Simulation summary

Compound	Space group	Case	Theory	Remark	Surface energy [J/m2]
ZnFeS₂ (zinc iron sulfide)	P4̄m2	(112) face	r²SCAN	-	0.53
ordered Ge₀.₈Si₀.₂Te	R3m	(101̄7) face	r2SCAN+rVV10	-	0.43
Ag₂ZnTiTe₄ (silver zinc titanium telluride)	I4̄2m	(001) face	r²SCAN	may be polar	0.73
TlVCl6	C2/c	(100) surface	r2SCAN+rVV10	-	0.22
Ga3AlN4	P63mc	(21-30) surface	r²SCAN	-	2.06
Ba6Mg12Bi11Sb	P31m	(10-10) surface	r²SCAN	-	0.53
NiIrSi (nickel iridium silicide)	F4̄3m	(110) face, NM calculation	r²SCAN	-	2.24
AlGe8As	R3m	(20-25) surface	r2SCAN+rVV10	may be polar	1.35
AgTe4	C2	(100) surface	r2SCAN+rVV10	-	0.30
Mg₂O₄Si	P3̄m1	(202̄1) face	r²SCAN	-	1.59
BiIn2Te4	I4/m	(310) surface	r2SCAN+rVV10	may be polar	0.35
InAl4As5	P21	(10-3) surface	r2SCAN+rVV10	-	0.82